* freestanding (100)-oriented ZrO2 thin film 6 cation layers thick, cut from the ferroelectric orthorhombic Pca2_1 phase, polar axis along c, 1×2 supercell, clean surfaces, 1 Ca substituting for Zr in the second cation layer, 1 O vacancy, both per 51 Å² supercell: r2SCAN+rVV10 (remark: not checked against measurements) solution energy per calcium atom from rock-salt CaO, releasing monoclinic ZrO2 0.860 eV per Ca, doping-induced change in the vacuum level difference (dopant-side surface minus opposite surface) 0.53 eV